Calculations on neutral antisite scandium on the selenium sublattice in trigonal ScYSe2 in P-3m1, trigonal (36-site supercell, all Δμ = 0 relative to the elemental phases) with TM (remark: doubtful: it includes the strain energy of another functional's geometry) yield a defect formation energy of 7.00 eV.
Calculations on the (100) surface of HfNbSn in I4/mmm (8.0 Å film) with rMS-RPBEl yield a work function Φ of 4.11 eV.
Calculations on the (11-20) surface plane of trigonal InAuCo in P3m1, trigonal (film thickness 4.4 Å) with DFT-r2SCAN (remark: doubtful: it includes the strain energy of another functional's geometry) yield a surface energy γ of 0.57 J/m^2.
Calculations on the (110) surface plane of monoclinic InPd2 in C2/m, monoclinic (film thickness 7.4 Å) with DFT-r2SCAN yield an average nearest-neighbor distance of 2.690 Å, a geometric slab thickness excluding atomic radii of 6.111 Å and a shortest nearest-neighbor distance of 2.639 Å.